Compound	Space group	Case	Method	Remark	Result
hcp aluminium	-	[0001]–[11-20] shear strain: +5.4%	WC	doubtful	E_strain 1.844 meV per atom
TiAl7	#225	+1% biaxial strain parallel to (001)	EAM (force field)	-	E_strain 1.346 meV per atom; mean biaxial stress (tension positive) 1.273 GPa
Ca2ZnNSb	P21/m	+0.5% biaxial strain in the (100) plane	PBEsol	-	E_strain 0.315 meV per atom; mean biaxial stress (tension positive) 0.532 GPa
ZrNb2Ti3Ge2Si	#38	+1.2% biaxial strain parallel to (010)	PET-OMat-S (machine-learned potential)	-	E_strain 3.956 meV per atom; mean biaxial stress (tension positive) 2.978 GPa
Ba4SiGe3	Cm	+1.6% uniaxial strain along [010], other dimensions held	MACE-MPA-0 (machine-learned potential)	-	E_strain 1.273 meV per atom; axial stress under uniaxial loading (tensile positive) 0.749 GPa
Zr2TiV6Mn3	Immm	-1% uniaxial strain along [001]	MACE-MPA-0 (machine-learned potential)	-	E_strain 0.867 meV per atom; axial stress under uniaxial loading (tensile positive) -1.969 GPa
CdHfF6	P4/mmm	-0.75% biaxial strain in the (001) plane	LDA	-	E_strain 1.887 meV per atom; mean biaxial stress (tension positive) -2.084 GPa
CaNiF6	#148	+1.2% biaxial strain parallel to (11-20)	PBEsol+U	-	E_strain 0.594 meV per atom; mean biaxial stress (tension positive) 0.593 GPa